Calculated properties

Crystal	Symmetry	System	Functional	Result
orthorhombic Tc3Co	No. 25	-	DFT-r2SCAN	cell volume per atom 13.3 A^3/atom
Lu2Ti2O5Se2	I4/mmm	-	DFT-r2SCAN	shear modulus G 48 GPa; E 115 GPa
orthorhombic RaCdSiTe4	No. 40	-	r2SCAN+rVV10	compression modulus 23 GPa
Mg3Cd(O2)F6	R-3	-	r2SCAN+rVV10	mass density 4.32 g cm⁻³; signed distance to the hull of all other phases (positive above) 191 meV/atom; cohesive energy Ec 4.41 eV/atom
LaNiSi2	Cmcm	-	DFT-r2SCAN	formation energy per atom -0.83 eV/atom
tetragonal Zn3CoSe4	No. 121	-	DFT-r2SCAN	shear modulus G 29 GPa; E 76 GPa
cubic Th3Rh3Sb4	No. 220	-	DFT-r2SCAN	compression modulus 111 GPa
trigonal YCd2AsSe2	No. 164	-	r2SCAN+rVV10	cell volume per atom 27.4 A^3/atom
Tl3Ga9O2S13	P-6	-	DD-r2SCANH with spin-orbit coupling	calculated energy band gap 3.32 eV
monoclinic Y2MoO6	No. 5	-	r2SCAN+U	formation energy per atom -3.13 eV/atom
Au	P-3m1	-	r2SCAN+rVV10	net magnetization 0.00 μB/atom
tetragonal MnIrGa2 (112)	No. 139	slab: large	RPBE	RPBE-calculated oxygen adsorption energy ΔE_O* 0.02 eV